Calculated properties

Mn2LiSbO6 (R3) / r²SCAN+U / volume magnetization μ_0M 0.86 T
In5ZnTi6 (Cmmm) / r²SCAN / volume magnetization μ_0M 0.074 T / spin polarization P at the Fermi energy 3 %
PuCaF6 (R-3m) / r²SCAN+U / volume magnetization μ_0M 0.27 T
MnCaSr2O6 (Pm) / r²SCAN+U / volume magnetization μ_0M 0.087 T / spin polarization P at the Fermi energy -100 %
PtPdNi4 (C2/m) / r²SCAN / volume magnetization μ_0M 0.62 T / spin polarization P at the Fermi energy -77 %
TiLaGe (I4/mmm) / r²SCAN / volume magnetization μ_0M 0.33 T / spin polarization P at the Fermi energy 55 %
W3Gd2Ba6O18 (R-3m) / r²SCAN / volume magnetization μ_0M 0.37 T
Na2CeTiS4 (P2/m) / r²SCAN / volume magnetization μ_0M 0.13 T / spin polarization P at the Fermi energy 100 %
NaTl2TiBr6 (P-1) / r²SCAN+U+rVV10 / volume magnetization μ_0M 0.039 T
C12H14N4NiO6 (P-1) / r²SCAN+rVV10 / volume magnetization μ_0M 0.069 T
GaPtCa2 (P21/m) / r²SCAN / volume magnetization μ_0M 0.029 T / spin polarization P at the Fermi energy 7 %
YNi5As2 (Immm) / r²SCAN / volume magnetization μ_0M 0.16 T / spin polarization P at the Fermi energy -24 %
Ag2TlF6 (P21/c) / r²SCAN / volume magnetization μ_0M 0.079 T / spin polarization P at the Fermi energy -100 %
AlIrVTi (F-43m) / r²SCAN / volume magnetization μ_0M 0.60 T
LiEu2CN2Br3 (Fd-3m) / r²SCAN / volume magnetization μ_0M 0.86 T
Cs2CuF8 (C2/m) / r²SCAN / volume magnetization μ_0M 0.058 T
CeCo3B2 (P6/mmm) / r²SCAN / volume magnetization μ_0M 0.001 T / spin polarization P at the Fermi energy 40 %
EuNaK2Cl6 (R-3m) / r²SCAN+rVV10 / volume magnetization μ_0M 0.23 T
NiSnB2O6 (R-3) / r²SCAN+U / volume magnetization μ_0M 0.25 T
GaSc4SbO (Cmcm) / r²SCAN / volume magnetization μ_0M 0.12 T / spin polarization P at the Fermi energy 12 %
ZrUNaSe4 (Imma) / r²SCAN+rVV10 / volume magnetization μ_0M 0.17 T / spin polarization P at the Fermi energy 83 %
VNb2Se2S4 (P3m1) / r²SCAN+rVV10 / volume magnetization μ_0M 0.17 T / spin polarization P at the Fermi energy -67 %
NpCaNa2F8 (I-4m2) / r²SCAN / volume magnetization μ_0M 0.22 T
Zn12Au6Mn (R-3) / r²SCAN / volume magnetization μ_0M 0.15 T / spin polarization P at the Fermi energy 2 %
ZnNi4Y (P-6m2) / r²SCAN / volume magnetization μ_0M 0.034 T / spin polarization P at the Fermi energy -24 %
InNi2FeN (P4/mmm) / r²SCAN / volume magnetization μ_0M 0.46 T / spin polarization P at the Fermi energy -8 %
Sn3MnKO8 (Cm) / r²SCAN+U / volume magnetization μ_0M 0.27 T
NpURb2Se6 (Fm-3m) / r²SCAN+rVV10 / volume magnetization μ_0M 0.11 T
Zr2Cr3Fe (Amm2) / r²SCAN / volume magnetization μ_0M 0.16 T / spin polarization P at the Fermi energy -10 %
Np2K3O5F2 (I4/mmm) / r²SCAN / volume magnetization μ_0M 0.28 T
Co2SrSbF8 (P-1) / r²SCAN+U / volume magnetization μ_0M 0.35 T / spin polarization P at the Fermi energy -100 %
K2TlCu2Cl6 (C2/m) / r²SCAN+U+rVV10 / volume magnetization μ_0M 0.037 T / spin polarization P at the Fermi energy -100 %